AsNS2F6 (C2/m), at 1 GPa
functional: r²SCAN+D3(BJ)
lowest optical phonon at the zone centre (negative if imaginary): 65.43 cm⁻¹

RuZr2Si2 (Immm, #71)
functional: PET-OMat-S (machine-learned potential)
lowest optical phonon at the zone centre (negative if imaginary): 151.6 cm⁻¹